* Ga2O3 in the amorphous phase, O atom (neighbours Ga at 1.86 Å (which has 5 O), Ga at 1.89 Å (4 O), Ga at 1.89 Å (4 O)), defect-free, quenched sample 3, 1 eV broadening, energy scale calibrated to ZnO's measured peak: r2SCAN with half a core hole (remark: such values missed their lab check; a learned potential made the glass) oxygen K-edge photoabsorption onset (defined by σ reaching 0.25 Mb) 533.50 eV, center of gravity of the O K-edge absorption from 528 to 548 eV 539.41 eV, location of the 1st of 2 maxima in the O K-edge absorption cross-section 535.5 eV, O K-edge absorption peak energy (2nd of 2 peaks) 538.1 eV
* non-crystalline In–Ga–Zn oxide with [In]:[Ga]:[Zn] = 1:1:4, O atom (bonded to 2 In and 2 Zn; to 1 In, 1 Ga and 2 Zn without the defect; 3.32 Å from the defect) at interstitial H (charge -1; as a hydroxyl; nearest metals Ga at 2.5 Å, In at 2.5 Å, In at 2.6 Å, In at 2.7 Å and Zn at 2.8 Å): r²SCAN (remark: not checked against measurements; a learned potential made the glass; it may ionize in a larger cell; metals trap two of the electrons, and in HSE06 such forms are almost never as stable as charge +1; includes a lasting rearrangement of the glass; without the cell's charged background, about 0.2 eV higher per unit of positive charge; with the core hole its sign may differ) initial-state ΔBE(O 1s) vs. the O mean in the defect-free film -0.16 eV, initial-state O 1s core-level binding energy shift relative to the same atom in the defect-free structure -0.24 eV
* reactant complex of the gas-phase reaction Hf(CH3O)(MeCp)2(CH3) + cyclo[OSiH2OSiH2] → Hf(OSiH2OSiH2OCH3)(MeCp)2(CH3), singlet; second reactant: a molecular model of a siloxane ring of two Si; surface modeled: silica: PW6B95-D3(BJ)//ωB97X-D3(BJ) (remark: not checked against measurements) H − H(separated reactants) at 298 K -46.6 kJ mol⁻¹
* a-Ga-Zn-O (cation ratio Ga:Zn = 1:1), Zn atom (neighbours O at 1.87, 1.90 and 1.91 Å; nearest metal Ga at 3.03 Å; 2.11 Å from the defect) at an O vacancy (charge +1; the missing O was bonded to 1 Ga and 3 Zn; nearest metals Ga at 1.8 Å, Zn at 2.1 Å, Zn at 2.7 Å, Ga at 2.8 Å and Zn at 3.1 Å): HSE06 on r2SCAN geometries (remark: a learned potential made the glass; this form is never the stable one in HSE06) s-like net spin within the atom's PAW radius 0.001 electrons, p component of the local spin magnetization in the PAW sphere 0.007 electrons, nd↑ − nd↓ in the atom's PAW sphere 0.008 electrons
* gaseous SnH3(OEt): PBE0-D3(BJ) minimum Sn-H distance from the central atom to a ligand 1.700 Å, longest Sn–H coordination distance at the Sn center 1.711 Å, Sn-O bond length (central atom to ligand) 1.969 Å, q(Sn) of the central atom, IAO 0.95 e, net Bader charge on the Sn center 1.67 e
* polar orthorhombic (space group No. 29) ZrO2 co-substituted with Al (3.12% of cation sites) and Ga (3.12% of cation sites) plus compensating O-site vacancies (1.56% of O sites), stress-free, one quasi-random Zr30AlGaO63 cell: r²SCAN (remark: not checked against measurements) lattice parameter a 5.279 Å, b-axis length 5.058 Å, c-axis lattice constant 5.087 Å
* Ti–ligand bond breaking in Ti(CH3CH(CH3)O)3* to form Ti(CH3CH(CH3)O)2* and CH3CH(CH3)O* on the Al-terminated Al3Ti(110) slab: optB88-vdW//rev-vdW-DF2 (remark: the same calculation in rev-vdW-DF2 missed its lab check) forward activation barrier from the adsorbed reactant 0.93 eV
* the gas-phase reaction SiCl(CH3)3 + SiF(OH)(OSiH3)2 → Si(CH3)3(OSiF(OSiH3)2) + HCl, second reactant: a molecular model of a silanol beside a fluoride; surface modeled: silica: r2SCAN-D4//ωB97X-D3(BJ) (remark: not checked against measurements) ΔH‡(298 K) relative to separated reactants on the singlet surface 102.7 kJ mol⁻¹